Simulation summary

Task: estimate the vdW-DF-cx result for Al1 Ge1 Ni1 (F-43m, #216).
Answer: density of states within about 0.4 eV of the Fermi level 0.334 states/eV per atom

Task: estimate the r2SCAN result for a neutral lanthanum monovacancy (V_La) (7-fold site) in La3 Sn2 Zn2 (Immm, #71) (35-atom cell).
Answer: density of states within about 0.4 eV of the Fermi level 0.719 states/eV per atom

Task: estimate the r2SCAN result for a neutral titanium monovacancy (V_Ti) in As1 Nb2 Ti1 (P1, #1) (32-atom cell).
Answer: density of states within about 0.4 eV of the Fermi level 0.771 states/eV per atom

Q: What does LDA give for XA-type Fe2CoSi?
A: The density of states within about 0.4 eV of the Fermi level is 0.757 states/eV per atom, the spin polarisation near the Fermi level is -14.74 % and the largest spin moment on one atom is 2.498 μB.

Task: estimate the r2SCAN result for a neutral phosphorus monovacancy (v_P) (6-fold site) in Hf1 P4 V6 (P-6m2, #187) (33-atom cell).
Answer: density of states within about 0.4 eV of the Fermi level 0.780 states/eV per atom

Q: What does LDA give for neutral antisite vanadium on the rhodium sublattice in Pt1 Rh1 V2 (Cmmm, #65) (32-atom cell)?
A: The density of states within about 0.4 eV of the Fermi level is 0.996 states/eV per atom.

Task: estimate the optB88-vdW result for hR24-tungsten triboride.
Answer: density of states within about 0.4 eV of the Fermi level 0.098 states/eV per atom

Task: estimate the r2SCAN result for cobalt substituting for palladium (Co_Pd) in Nb1 Pd1 Si1 (Pnma, #62) (1 in 8).
Answer: density of states within about 0.4 eV of the Fermi level 0.539 states/eV per atom

Task: estimate the HISS result for As substituting for Ge in Y8GaGe3Te4 (R-3m) (1 in 6).
Answer: density of states within about 0.4 eV of the Fermi level 0.247 states/eV per atom

Q: What does GAM give for Ti substituting for Hf in HfSb2 (I4/mcm) (1 in 8)?
A: The density of states within about 0.4 eV of the Fermi level is 0.433 states/eV per atom.

Task: estimate the HSE06+D3(BJ) result for bismuth substituting for niobium (Bi_Nb) in Hf2 Nb1 S3 Te3 (P3m1, #156) (1 in 4).
Answer: density of states within about 0.4 eV of the Fermi level 0.235 states/eV per atom

Task: estimate the r2SCAN result for Ag3 Pd1 Pt4 (Amm2, #38).
Answer: density of states within about 0.4 eV of the Fermi level 0.720 states/eV per atom and energy of mixing from Pt5Ag3 and Pd5Ag3 in the Amm2 structure -5.582 meV/atom

Task: estimate the HSE06 result for TaWN (P31m).
Answer: density of states within about 0.4 eV of the Fermi level 0.326 states/eV per atom

Q: What does AM05 give for silver substituting for gold (Ag_Au) in Au1 Bi2 La1 (P4/nmm, #129) (1 in 8)?
A: The density of states within about 0.4 eV of the Fermi level is 0.387 states/eV per atom.

Task: estimate the PBEsol result for a neutral Pd-on-Sb antisite in TiPd5Sb (P4/mmm) (28-atom cell).
Answer: density of states within about 0.4 eV of the Fermi level 0.288 states/eV per atom

Q: What does PBEsol give for CuGa4 (P3121)?
A: The density of states within about 0.4 eV of the Fermi level is 0.329 states/eV per atom.